Computed values

## (101) surface of α-cristobalite SiO2 with 4.9 Q³ silanols/nm², band of the Si-O stretch of OH bonded to Si (mixed with the motion of the slab's own bonds; one mode per cell) at the reacting site after the step O-Hf(OMe)3* + H2S → O-Hf(OMe)2(SH)* + MeOH (earlier: Hf(OMe)4 monomer binds at O-H and loses OMe as MeOH), supercell cross-section 1.6 nm²
DFT (PBEsol) results
remark: not checked against measurements; the product may have lower forms
infrared intensity (per cell, field normal to the surface): 15 km/mol

## otherwise clean Si(001)-2×1, band of the Si-Cl stretch of Cl bonded to Si (one mode per cell) at the reacting site before the step Cl* + H* → HCl(g) (at neighbouring atoms of two dimers in one row (Si-Cl and Sn-H)), 2.4 nm² cell
DFT (PBEsol) results
remark: not checked against measurements
infrared intensity (per cell, field normal to the surface): 28 km/mol

## Ru(0001), with a quarter layer of O in hcp hollows (2×2), band of the C-C stretch of CH bonded to two C and Pt (mixed with the bend of CH bonded to two C and Pt; the 3rd highest in wavenumber of 4 such; one mode per cell) at the reacting site after the step Pt(MeCp)Me3 → C9H15Pt* + H* (Pt(MeCp)Me3 dissociates at a C-H bond of the ring's methyl), supercell cross-section 1.0 nm²
rev-vdW-DF2 results
remark: not checked against measurements; the product may have lower forms
infrared intensity (per cell, field normal to the surface): 0.0 km/mol

## (0001)-oriented β-Si3N4 with 6.0 NH2 and 6.0 NH surface species per nm², band of the symmetric N-H stretch of weakly hydrogen-bonded NH2 bonded to Hf and Si (2 modes per cell) at the reacting site after the step N-H* + N-Hf(NH2)3* → (N)2Hf(NH2)2* + NH3 (earlier: HfCl4 binds at N-H and loses Cl as HCl, then NH3 replaces the grafted group's Cl with NH2, releasing HCl (three times)), supercell cross-section 1.5 nm²
DFT (PBEsol) results
remark: not checked against measurements; the product may have lower forms; rough, from few k-points
infrared intensity (per cell, summed over both in-plane directions): 320 km/mol